Calculated properties

Crystal & Symmetry & System & Functional & Remark & Result \\
\hline
low-density non-crystalline InGaZnO$_{4}$ (mass density 5.24 g/cm³) & - & O atom (bonded to 3 In and 1 Zn; 3.45 Å from the defect) at interstitial H (charge -1; as a hydroxyl; nearest metals Ga at 2.6 Å, In at 2.7 Å, In at 2.7 Å, In at 2.9 Å and Zn at 3.0 Å) & LAK on r2SCAN geometries & such values missed their lab check; a learned potential made the glass; metals trap two of the electrons, and in HSE06 such forms are almost never as stable as charge +1; includes a lasting rearrangement of the glass & C_Q(¹⁷O) -2.89 MHz \\
Σ11 (113)[1-10] symmetric tilt grain boundary in rock-salt TaC & - & - & r2SCAN + Landauer transport & this method missed its lab check on pure metals' clean boundaries & RA 0.924 fΩ m²; average probability of electron reflection 49.7 %; G/A (Landauer) 0.5374 ×10¹⁵ S/m² \\
gaseous AuMe2(PMe3) & - & name: dimethyl(trimethylphosphine)gold & ωB97M-V//ωB97X-D3(BJ) & - & energy change of the cation on relaxation from the neutral geometry -0.53 eV; energy change of the anion on relaxation from the neutral geometry (anion consists of weakly bound fragments) -1.51 eV \\
diamond-cubic Ge & Fd-3m & Bi on Ge's site, charge +1 & GGA-PBEsol & - & bismuth–germanium distance for the 4 closest germanium neighbors 2.70 Å \\
gas-phase reaction cod → cyclo[CCH2CH2CHCHCH2CH2CH] + H & - & cod: 1,5-cyclooctadiene & RPBE//PBE0-D3(BJ) & not checked against measurements & reaction enthalpy at 298 K 401.3 kJ mol⁻¹ \\
Mo(NH2)F2 adsorbed on Mo/N-terminated β-Mo2N(001) & - & - & RPBE//rev-vdW-DF2 & the same calculation in rev-vdW-DF2 missed its lab check & formation energy relative to Mo(s), HF(g), NH$_{3}$(g) and H$_{2}$(g) -2.06 eV \\
m-hafnium oxide & - & diffusion of interstitial C, path: the lowest for long-range travel within one plane, charge -2 & GGA-PBEsol & a rival form or path lies close; not checked against measurements & lowest eigenvalue of the saddle-point elastic dipole tensor relative to the orientation-averaged ground state (positive for lattice expansion) -4.9 eV; ΔP$_{2}$ (ΔP$_{1}$ ≤ ΔP$_{2}$ ≤ ΔP$_{3}$), principal values of the saddle-point elastic dipole minus the orientation-averaged ground-state dipole, positive = expansive 0.6 eV; highest principal value of the activation elastic dipole tensor (saddle point minus orientation-averaged ground state, positive for expansion) 12.2 eV \\
aqueous HP2O7³⁻ & - & singlet, protonated at phosphoryl O; ligand, in any protonation state: pyrophosphate & B3LYP-D4/C-PCM with no outer waters & - & largest harmonic vibrational wave number ν̃ 3768 1/cm \\
a single Ir adatom on Ru(0001) & - & unreacted with the surface & GGA-PBEsol & the same calculation in r2SCAN+rVV10 missed its lab check & energy gain on adsorption of an isolated atom, E(slab) + E(free atom) − E(adatom/slab) 6.87 eV \\
amorphous In-Ga-Zn oxide (In:Ga:Zn = 3:1:2) & - & O atom (bonded to 2 In, 1 Ga and 1 Zn at 1.88 to 2.27 Å), defect-free, quenched sample 2 & LAK on r2SCAN geometries & such values missed their lab check; a learned potential made the glass; the sign means little, as η is near 1 & C_Q(¹⁷O) -1.94 MHz \\
CaCdGe & P$\bar{6}$2m, hexagonal & DFT-r2SCAN optimised crystal structure & LAK + Boltzmann transport with a constant mean free path & the same calculation in r2SCAN missed its lab check; its Fermi surface is small, so slight doping could change this greatly; a component's sign depends on the scattering that is assumed & ordinary low-field Hall coefficient R$_{H}$ for B ∥ a at 295 K (negative for electrons) 230 ×10⁻¹⁰ m³/C; low-field ordinary Hall coefficient R$_{H}$ at 295 K for B ∥ c -540 ×10⁻¹⁰ m³/C; direction-averaged initial slope dρ_H/dB of the ordinary Hall resistivity at 295 K (negative if electron-like) -26.5 ×10⁻¹⁰ m³/C \\
tetragonal P42/nmc ZrO$_{2}$ with Y and Nb substituting 3.12% and 3.12% of the cations, respectively & - & fully relaxed Zr$_{30}$YNbO$_{64}$ supercell, one special quasi-random structure & r2SCAN+rVV10 & this method missed its lab check & energy relative to the polar orthorhombic Pca2_1 phase 20.0 meV per formula unit \\